First-principles data

monoclinic Cu1 O7 P2 Pd1 in C2, no. 5 was studied in vdW-DF-cx (remark: not the ground state), where its density of states within about 0.4 eV of the Fermi level equals 0.452 states/eV per atom and its largest spin moment on one atom equals 0.001 μB. As substituting for P (next to 3 Ti and 3 V) in TiV3C2P2 in P3m1 (1 in 8) was studied in optB88-vdW, where its density of states within about 0.4 eV of the Fermi level equals 0.406 states/eV per atom. Silicon at the carbon position in tetragonal C1 Hf1 N2 Zr2 in I4/mmm, no. 139 (1 in 5) was studied in rev-vdW-DF2, where its density of states within about 0.4 eV of the Fermi level equals 0.282 states/eV per atom. Within r2SCAN, triclinic N2 Pd9 Te16 in P1, no. 1 (middle pair) is found to have a density of states within about 0.4 eV of the Fermi level of 0.427 states/eV per atom and an interaction energy of the pair (negative for attraction) of -0.553 eV. Pd substituting for Pt (next to 6 Te) in mitrofanovite Pt3Te4 in R-3m (8.33% Pd) was studied in rVV10, where its density of states within about 0.4 eV of the Fermi level equals 0.399 states/eV per atom. Within HSE06, orthorhombic molybdenum monoboride is found to have a density of states within about 0.4 eV of the Fermi level of 0.340 states/eV per atom. Within PBEsol, tetragonal Ca2 N2 Rh1 in I4/mmm, no. 139 is found to have a density of states within about 0.4 eV of the Fermi level of 0.674 states/eV per atom. Within SOGGA, manganese at the nickel position in rhombohedral Al10 Mo1 Ni1 in R-3, no. 148 (1 in 4) is found to have a density of states within about 0.4 eV of the Fermi level of 0.472 states/eV per atom. Within r2SCAN, trigonal As2 In6 N3 P1 in P3m1, no. 156 is found to have a density of states within about 0.4 eV of the Fermi level of 0.115 states/eV per atom. Within optB88-vdW, a neutral silver-on-chlorine antisite defect in tetragonal Ag1 Cl6 Cs2 Pb1 in I4/m, no. 87 (40-atom cell) is found to have a density of states within about 0.4 eV of the Fermi level of 0.155 states/eV per atom. Within MS-B86bl, a neutral arsenic monovacancy (site 1 of 3) in triclinic ordered GaAs0.375Sb0.625 in P1, no. 1 (32-atom cell) is found to have a density of states within about 0.4 eV of the Fermi level of 0.121 states/eV per atom. Within r²SCAN+rVV10, Al substituting for Fe in CoFe in P-6m2 (1 in 18) is found to have a density of states within about 0.4 eV of the Fermi level of 0.994 states/eV per atom, a spin polarisation near the Fermi level of -71.40 % and a largest spin moment on one atom of 2.834 μB. Within r²SCAN+SOC, Bi substituting for Ge (next to 1 C) in Ge2Si3C5 in P1 (1 in 8) is found to have a density of states within about 0.4 eV of the Fermi level of 0.140 states/eV per atom. A neutral arsenic monovacancy in trigonal As1 C1 Nb1 Zr1 in P-3m1, no. 164 (32-atom cell) was studied in HSE06, where its density of states within about 0.4 eV of the Fermi level equals 0.250 states/eV per atom. Within r²SCAN+SOC, monoclinic Pt1 Si2 Y1 in P21/m, no. 11 is found to have a density of states within about 0.4 eV of the Fermi level of 0.307 states/eV per atom. Within r²SCAN+D3(BJ)-ATM, LaPdAg2In4 in R-3m is found to have a density of states within about 0.4 eV of the Fermi level of 0.398 states/eV per atom. D019 WIr3 in P63/mmc was studied in M06-SX, where its density of states within about 0.4 eV of the Fermi level equals 0.397 states/eV per atom. Within PBEsol, a neutral iron monovacancy in L12 Fe3Ni (32-atom cell) is found to have a density of states within about 0.4 eV of the Fermi level of 1.468 states/eV per atom, a spin polarisation near the Fermi level of 2.20 %, a net spin moment of the cell of 52.09 μB and a largest spin moment on one atom of 2.227 μB. Lead at the magnesium position in tetragonal Au5 Mg1 Sr1 in I-4m2, no. 119 (1 in 4) was studied in PBEsol, where its density of states within about 0.4 eV of the Fermi level equals 0.341 states/eV per atom. Within r2SCAN, orthorhombic Ni3 Pt1 in Cmmm, no. 65 is found to have a density of states within about 0.4 eV of the Fermi level of 1.129 states/eV per atom, a spin polarisation near the Fermi level of -73.41 % and a largest spin moment on one atom of 0.875 μB. monoclinic Bi2 Nb9 S16 in C2/m, no. 12 (far pair) was studied in HSE06+D3(BJ), where its density of states within about 0.4 eV of the Fermi level equals 0.383 states/eV per atom. Within HSE06, a neutral copper-on-scandium antisite defect in trigonal Ca1 Cu2 Ge2 Sc1 in P-3m1, no. 164 (24-atom cell) is found to have a density of states within about 0.4 eV of the Fermi level of 0.302 states/eV per atom. Molybdenum at the manganese position in tetragonal Mn1 Ni2 Zn1 in P4/mmm, no. 123 (1 in 8) was studied in PBEsol, where its density of states within about 0.4 eV of the Fermi level equals 0.603 states/eV per atom, its spin polarisation near the Fermi level equals -13.52 %, its net spin moment of the cell equals 33.47 μB and its largest spin moment on one atom equals 3.447 μB. Within r²SCAN+SOC, neutral interstitial nitrogen in cubic Cu7 Rh1 in Fm-3m, no. 225 (32-atom cell) is found to have a density of states within about 0.4 eV of the Fermi level of 0.365 states/eV per atom.